Within CCSD(T)//ωB97X-D3(BJ), gaseous CCl2I2 (name: dichlorodiiodomethane) is found to have an IE_v of 9.37 eV.
The reaction O-H* + SiH3(NSi2H6) → O-SiH3* + disilazane (first ligand exchange) on amorphous SiO₂ with a surface OH concentration of 4.1 per nm² (1.45 nm² cell) was studied in transition-state theory on HSE06-D3(BJ)//r2SCAN+rVV10 (remark: r2SCAN+rVV10 missed its lab check on barriers; one patch of a glass that a learned potential made), where its log10 of the surface reaction rate constant in s⁻¹, starting from the adsorbed state, at 300 °C equals 5.5 and its log10 of the surface reaction rate constant in s⁻¹, starting from the adsorbed state, at 400 °C equals 6.3.
2H-WSe2 (P63/mmc) with Nb on 3.12% of the W sites (5.0×10²⁰ cm⁻³) (bulk layered crystal, periodic array of neutral dopants, at the undoped r2SCAN+rVV10 lattice, no spin-orbit coupling) was studied in r2SCAN on r2SCAN+rVV10 geometries (remark: not checked against measurements), where its energy of the conduction valley at 0.25 of the way from K to H relative to the band edge (undoped host) equals 0.255 eV, its change on doping in the energy of the conduction valley at 0.25 of the way from K to H relative to the band edge equals 0.014 eV, its depth of the valence valley at K below the valence band edge (undoped host) equals 0.225 eV and its change on doping in the depth of the valence valley at K below the valence band edge equals -0.037 eV.
Mo-site Ir in amorphous MoN (mean over sites) was studied in RPBE on r2SCAN geometries (remark: not checked against measurements; a learned potential made the glass; some hops end in hardly any well; only 2 sites gave a value; sites were chosen for an easy hop of the host's atom), where its Ea(vacancy hop) − Ea(Mo self-hop), from barrier difference minus vacancy binding equals -0.66 eV.
Within r2SCAN-D4//ωB97X-D3(BJ), the gas-phase dissociative ionization e⁻ + AlMe(OH)2 → Al(OH)2⁺ + CH3 + 2 e⁻ (remark: not checked against measurements; a structure keeps a stray imaginary mode) is found to have a thermochemical threshold at 0 K of 10.71 eV.
Within r2SCAN-D4//ωB97X-D3(BJ), the process e⁻ + BO(OH) → BO + OH⁻ (dissociative attachment, gas phase) (remark: not checked against measurements) is found to have a thermochemical threshold at 0 K of 4.30 eV.
Within ωB97M-V/C-PCM//B3LYP-D4, the aqueous cleavage of the Si-Ge bond of SiH2(GeH3)-GeH3 (a cluster model of SiGe) by HCl (3 further explicit waters, etchant at 1 mol/L, its parts already together, direct path with no adduct) (remark: this method missed its lab check; the change with temperature is unreliable; rough, as its top isn't a saddle; ωB97M-V's barriers for Ge and SiGe are far above those from measured etch rates) is found to have a per-bond log10 TST rate (rate in s⁻¹) for 1 M preassociated etchant at T = 80 °C of -6.1.
the reaction Ir(OAc)₃(g) → Ir(OAc)₂(g) + OAc(g) was studied in ωB97M-V//ωB97X-D3(BJ) (remark: not checked against measurements), where its BDE at 0 K equals 3.45 eV.
Within ωB97M-V/SMD//B3LYP-D4 with no outer waters, the aqueous conversion of [Cu(C10H12N2O8)(H2O)]³⁻ (distorted trigonal bipyramidal, singlet, ligand bound by 2 amine N and 2 carboxyl O) to [Cu(C10H12N2O8)]³⁻ (trigonal bipyramidal, singlet, ligand bound by 2 amine N and 3 carboxyl O) (balanced by liquid water; ligand, in any protonation state: ethylenediaminetetraacetate) (remark: not checked against measurements) is found to have a standard free energy change ΔG° at 25 °C of -6.0 kJ/mol.
Within r2SCAN on HSE06 geometries, a pair made of Si substituting for Ga and Li substituting for Zn in IGZO (InGaZnO₄) in #10 (Ga and Zn ordered in rows, charge +1, spin 1/2, about C1 symmetry, nucleus: Ga with 4 O at 1.84 to 1.87 Å, 2.66 Å from the atom with the most spin) (remark: the isotropic part lacks core polarization; in a test radical the isotropic part was over 25% off the all-electron value) is found to have a gallium-69 contact hyperfine constant of -31.3 MHz and a b(⁶⁹Ga) (axial hf term, A∥ = a + 2b) of -0.29 MHz.
Within r2SCAN, Zr at an interstitial site in diamond-cubic germanium in #227 (in the lowest form on its migration path) (remark: this method missed its lab check) is found to have a lowest principal value of the elastic dipole tensor for q = +2, EF = E_VBM (positive = expansive) of 10.6 eV, an intermediate principal component of the defect elastic dipole in charge state +2, Fermi energy at the valence-band maximum, positive for a defect that expands the host of 10.6 eV and an elastic dipole tensor, max. principal value (q = +2, EF at VBM, > 0 for expansion) of 13.6 eV.
bond cleavage in gaseous MoH₂F₂⁻ yielding MoH₂F⁻ and a neutral F atom was studied in ωB97M-V//ωB97X-D3(BJ) (remark: not checked against measurements; a ground state's spin is unsure), where its D(0 K) equals 5.36 eV.
Within rev-vdW-DF2, Ta(CH3O)3 adsorbed on Al-terminated Al3Ta(110) is found to have a shortest Ta-Ta bond length at the adsorbate/surface interface of 2.59 angstrom, a minimum bond length from adsorbed-species tantalum to surface aluminum of 2.78 angstrom, a minimum bond length from adsorbed-species oxygen to surface aluminum of 1.92 angstrom, a r_max(Ta–O), adsorbate-internal bonds of 2.14 angstrom and a r_max(C–O), adsorbate-internal bonds of 1.44 angstrom.
Within r2SCAN+rVV10//rev-vdW-DF2, AlHCl adsorbed on Co(0001) (remark: the same calculation in rev-vdW-DF2 missed its lab check) is found to have an E_f relative to Al(s) and HCl(g) of -2.06 eV.
Within PBEsol, polar orthorhombic (Pca21) ZrO2 with Y on 6.25% of the cation sites and compensating vacancies on 1.56% of the O sites ((001) film at +2% biaxial strain, one quasi-random Zr30Y2O63 cell) (remark: not checked against measurements) is found to have an εr^S (static, mean) of 29.0, an εzz^S (static, z along the film normal) of 30.6, a mean high-frequency relative permittivity of 5.41, a static relative permittivity εr along the long axis a at constant strain of 23.8, a static dielectric constant along b at fixed strain of 32.7 and a static dielectric constant parallel to the polarization axis c at constant strain of 30.6.
Within ωB97M-V//PBE0-D3(BJ), the gas-phase reaction TiH(NMe2)3 → Ti(NMe2)3 + H (remark: not checked against measurements) is found to have a bond dissociation enthalpy (BDE) at 298 K of 278.6 kJ/mol, a ΔG (298 K, 1 bar) of 243 kJ/mol, a ΔG (500 K, 1 bar) of 219 kJ/mol and a ΔG (700 K, 1 bar) of 195 kJ/mol.